DFT results

| Crystal | Case | Theory | Remark | Initial-state O 1s binding-energy shift (relative to its element's mean in the defect-free film) [eV] | Initial-state O 1s binding-energy shift (relative to the same atom without the defect) [eV] |
|---|---|---|---|---|---|
| In-Ga-O in the amorphous phase (In:Ga at. ratio 1:5) | O atom (bonded to 1 In and 2 Ga; 2.60 Å from the defect) at an O vacancy (charge 0; the missing O was bonded to 3 Ga; nearest metals Ga at 1.5 Å, Ga at 1.5 Å, Ga at 3.4 Å, Ga at 3.7 Å and Ga at 3.7 Å) | r2SCAN meta-GGA | not checked against measurements; a learned potential made the glass; includes a lasting rearrangement of the glass; with the core hole its sign may differ | -0.47 | -0.46 |
| In-Ga-O in the amorphous phase (In:Ga at. ratio 2:1) | O atom (bonded to 2 In and 2 Ga; to 1 In and 2 Ga without the defect; 3.30 Å from the defect) at an O vacancy with one H 2.8 Å away (charge -1; as H on metal; the missing O was bonded to 2 In and 2 Ga; the metals nearest to the vacant site are In at 1.8 Å, Ga at 1.9 Å, In at 2.2 Å, Ga at 2.5 Å and Ga at 3.6 Å) | r2SCAN meta-GGA | not checked against measurements; a learned potential made the glass; metals trap two of the electrons, and in HSE06 such forms are almost never as stable as charge +1; includes a lasting rearrangement of the glass; without the cell's charged background, about 0.2 eV higher per unit of positive charge; with the core hole its sign may differ | -0.15 | -0.11 |
| In-Zn-O in the amorphous phase (In:Zn at. ratio 1:3) | O atom (bonded to 1 In and 3 Zn; 2.87 Å from the defect) at an O vacancy holding one H (charge +1; as H on metal; the missing O was bonded to 4 Zn; nearest metals Zn at 1.9 Å, Zn at 2.0 Å, Zn at 2.1 Å, Zn at 2.7 Å and Zn at 3.4 Å) | r2SCAN meta-GGA | not checked against measurements; a learned potential made the glass; without the cell's charged background, about 0.2 eV higher per unit of positive charge; with the core hole its sign may differ | 0.19 | 0.19 |
| a-InGaZnO (In:Ga:Zn = 4:1:1) | O atom (bonded to 2 In and 2 Ga; 2.62 Å from the defect) at interstitial H (charge -1; as H on metal; nearest metals Zn at 1.6 Å, In at 1.9 Å, Ga at 2.8 Å, In at 2.9 Å and Ga at 3.0 Å) | r2SCAN meta-GGA | not checked against measurements; a learned potential made the glass; usually not the lowest form at this charge; includes a lasting rearrangement of the glass; without the cell's charged background, about 0.2 eV higher per unit of positive charge; with the core hole its sign may differ | 0.14 | -0.15 |
| amorphous Ga-Zn oxide (Ga:Zn = 5:1) | O atom (bonded to 3 Ga; 3.34 Å from the defect) at an O vacancy holding one H (charge +1; as H on metal; the missing O was bonded to 2 Ga and 1 Zn; nearest metals Ga at 1.6 Å, Zn at 2.3 Å, Ga at 2.8 Å, Ga at 2.8 Å and Ga at 3.2 Å) | r2SCAN meta-GGA | not checked against measurements; a learned potential made the glass; without the cell's charged background, about 0.2 eV higher per unit of positive charge; with the core hole its sign may differ | 0.01 | 0.00 |
| a-InGaZnO (In:Ga:Zn = 2:3:1) | O atom (bonded to 3 Ga; 2.76 Å from the defect) at interstitial H (charge +1; as a hydroxyl; nearest metals Ga at 2.4 Å, Ga at 2.6 Å, In at 2.7 Å, Ga at 2.8 Å and Ga at 3.0 Å) | r2SCAN meta-GGA | not checked against measurements; a learned potential made the glass; without the cell's charged background, about 0.2 eV higher per unit of positive charge; with the core hole its sign may differ | 0.15 | 0.00 |
| In-Zn-O in the amorphous phase (In:Zn at. ratio 1:5) | O atom (bonded to 4 Zn; 3.25 Å from the defect) at an O vacancy (charge 0; the missing O was bonded to 4 Zn; nearest metals Zn at 1.7 Å, Zn at 1.7 Å, Zn at 1.8 Å, Zn at 2.4 Å and Zn at 3.2 Å) | r2SCAN meta-GGA | not checked against measurements; a learned potential made the glass; with the core hole its sign may differ | 0.29 | -0.02 |
| In-Zn-O in the amorphous phase (In:Zn at. ratio 2:1) | O atom (bonded to 3 In and 1 Zn; 3.33 Å from the defect) at an O vacancy holding one H (charge -1; as H on metal; the missing O was bonded to 4 In; nearest metals In at 2.0 Å, In at 2.2 Å, In at 2.3 Å, In at 2.6 Å and Zn at 3.5 Å) | r2SCAN meta-GGA | not checked against measurements; a learned potential made the glass; it may ionize in a larger cell; metals trap two of the electrons, and in HSE06 such forms are almost never as stable as charge +1; without the cell's charged background, about 0.2 eV higher per unit of positive charge; with the core hole its sign may differ | 0.20 | -0.02 |